Calculated properties

Within r2SCAN+rVV10 with HSE06 band edges, P4/nmm NaMgAs(001) on P4/nmm LaOCl(001) is found to have a valence offset (film less substrate) of 4.41 eV and a conduction offset (film less substrate) of 0.563 eV.
a half-Heusler HoAuSn(110)/tetragonal SnO2(100) junction was studied in r2SCAN+rVV10 with HSE06 band edges (remark: 4f levels left out), where its valence offset (film less substrate) equals 3.56 eV and its conduction offset (film less substrate) equals 0.744 eV.
Within r2SCAN+rVV10 with HSE06 band edges, an orthorhombic PtF4(110)/hexagonal InGaO3(0001) junction is found to have a valence offset (film less substrate) of -1.25 eV and a conduction offset (film less substrate) of -1.25 eV.
Within r2SCAN+rVV10 with HSE06 band edges, a cubic antiperovskite Ca3PN(100)/rhombohedral GaBO3(10-11) junction is found to have a valence offset (film less substrate) of 3.78 eV and a conduction offset (film less substrate) of -0.908 eV.
Within r2SCAN+rVV10 with HSE06 band edges, P63mc GaN(11-20) on R-3m CdCN2(01-12) is found to have a valence offset (film less substrate) of -0.248 eV and a conduction offset (film less substrate) of -0.646 eV.
Within r2SCAN+rVV10 with HSE06 band edges, a rhombohedral RbLaO2(10-14)/cubic Si(110) junction, coincidence cell 4 is found to have a valence offset (film less substrate) of -2.99 eV and a conduction offset (film less substrate) of 0.641 eV.
Within r2SCAN+rVV10 with HSE06 band edges, a zircon-type GdVO4(100)/cubic Xe(111) junction (remark: 4f levels left out) is found to have a valence offset (film less substrate) of -0.505 eV and a conduction offset (film less substrate) of -3.02 eV.
a pyrite-type RuTe2(111)/hexagonal SrAgP(0001) junction was studied in r2SCAN+rVV10 with HSE06 band edges, where its valence offset (film less substrate) equals -0.880 eV and its conduction offset (film less substrate) equals -1.12 eV.
Within r2SCAN+rVV10 with HSE06 band edges, P42/mnm MgSb2O6(100) on Fm-3m BaS(100) is found to have a valence offset (film less substrate) of -1.40 eV and a conduction offset (film less substrate) of -1.19 eV.
Within r2SCAN+rVV10 with HSE06 band edges, a rhombohedral GeSb2Te4(0001)/cubic CdSe(111)A junction is found to have a valence offset (film less substrate) of 0.441 eV and a conduction offset (film less substrate) of -0.721 eV.
Within r2SCAN+rVV10 with HSE06 band edges, a hexagonal BeO(10-10)/cubic K2PdCl6(111) junction is found to have a valence offset (film less substrate) of -0.517 eV and a conduction offset (film less substrate) of 6.94 eV.
a rhombohedral NaLuS2(0001)/InSe(0001) [P-6m2] junction was studied in r2SCAN+rVV10 with HSE06 band edges, where its valence offset (film less substrate) equals 0.919 eV and its conduction offset (film less substrate) equals 3.07 eV.
Within r2SCAN+rVV10 with HSE06 band edges, an orthorhombic PtO2(110)/tetragonal ScVO4(110) junction is found to have a valence offset (film less substrate) of 1.29 eV and a conduction offset (film less substrate) of -0.741 eV.
Within r2SCAN+rVV10 with HSE06 band edges, R-3m RbErS2(0001) on F-43m GaAs(111)B (remark: 4f levels left out) is found to have a valence offset (film less substrate) of -2.04 eV and a conduction offset (film less substrate) of -0.184 eV.
an orthorhombic KCuO2(110)/hexagonal MoS2(0001) junction was studied in r2SCAN+rVV10 with HSE06 band edges, where its valence offset (film less substrate) equals -0.409 eV and its conduction offset (film less substrate) equals 1.09 eV.
Within r2SCAN+rVV10 with HSE06 band edges, Fm-3m K2Pt(111) on Pnma LaGaO3(110) is found to have a valence offset (film less substrate) of 3.09 eV and a conduction offset (film less substrate) of -0.585 eV.
a monoclinic TaON(11-1)/monoclinic Ag2SiS3(001) junction, coincidence cell 2 was studied in r2SCAN+rVV10 with HSE06 band edges, where its valence offset (film less substrate) equals -1.20 eV and its conduction offset (film less substrate) equals -0.628 eV.
Within r2SCAN+rVV10 with HSE06 band edges, an orthorhombic BaCu2Se2(101)/rhombohedral Bi2Se3(0001) junction is found to have a valence offset (film less substrate) of 0.734 eV and a conduction offset (film less substrate) of 2.20 eV.
a tetragonal BaWO4(001)/cubic InP(110) junction, coincidence cell 2 was studied in r2SCAN+rVV10 with HSE06 band edges, where its valence offset (film less substrate) equals -3.12 eV and its conduction offset (film less substrate) equals 1.71 eV.
Within r2SCAN+rVV10 with HSE06 band edges, an aragonite-type LaBO3(011)/hexagonal WSe2(0001) junction is found to have a valence offset (film less substrate) of -1.10 eV and a conduction offset (film less substrate) of 4.22 eV.
a monoclinic Zn3Mo2O9(001)/rhombohedral InSe(0001) junction was studied in r2SCAN+rVV10 with HSE06 band edges, where its valence offset (film less substrate) equals -1.46 eV and its conduction offset (film less substrate) equals 1.82 eV.
Within r2SCAN+rVV10 with HSE06 band edges, a tetragonal AgInS2(101)/hexagonal MoSe2(0001) junction is found to have a valence offset (film less substrate) of -0.658 eV and a conduction offset (film less substrate) of -0.606 eV.
Within r2SCAN+rVV10 with HSE06 band edges, a rhombohedral SbI3(0001)/trigonal CaCd2Sb2(0001) junction is found to have a valence offset (film less substrate) of -2.43 eV and a conduction offset (film less substrate) of -0.816 eV.
Within r2SCAN+rVV10 with HSE06 band edges, a tetragonal Ba2PbO4(001)/cubic KHgF3(110) junction is found to have a valence offset (film less substrate) of 0.293 eV and a conduction offset (film less substrate) of 0.536 eV.
Within r2SCAN+rVV10 with HSE06 band edges, a cuprite Cu2O(110)/cubic InP(110) junction is found to have a valence offset (film less substrate) of -0.0209 eV and a conduction offset (film less substrate) of 0.549 eV.
Within r2SCAN+rVV10 with HSE06 band edges, a rhombohedral CaCN2(11-20)/trigonal SrMg2Bi2(0001) junction is found to have a valence offset (film less substrate) of -3.28 eV and a conduction offset (film less substrate) of 1.01 eV.
Within r2SCAN+rVV10 with HSE06 band edges, an orthorhombic ZnGeN2(010)/olivine-type Ca2GeO4(010) junction is found to have a valence offset (film less substrate) of 1.34 eV and a conduction offset (film less substrate) of -0.849 eV.
Within r2SCAN+rVV10 with HSE06 band edges, Pnnm OsP2(001) on Cmcm Ta3N5(001) is found to have a valence offset (film less substrate) of 1.44 eV and a conduction offset (film less substrate) of 0.581 eV.
Within r2SCAN+rVV10 with HSE06 band edges, Pnma GeSe(100) on P-62m CaP(10-10), fit 2 is found to have a valence offset (film less substrate) of -0.725 eV and a conduction offset (film less substrate) of -0.420 eV.
a monoclinic MgV2O6(001)/trigonal La2O3(0001) junction was studied in r2SCAN+rVV10 with HSE06 band edges, where its valence offset (film less substrate) equals -0.549 eV and its conduction offset (film less substrate) equals -1.84 eV.
an orthorhombic MoO3(100)/rhombohedral YOF(0001) junction was studied in r2SCAN+rVV10 with HSE06 band edges, where its valence offset (film less substrate) equals -2.01 eV and its conduction offset (film less substrate) equals -5.47 eV.
Within r2SCAN+rVV10 with HSE06 band edges, a half-Heusler YPtSb(110)/tetragonal CuInS2(110) junction is found to have a valence offset (film less substrate) of 1.20 eV and a conduction offset (film less substrate) of 0.652 eV.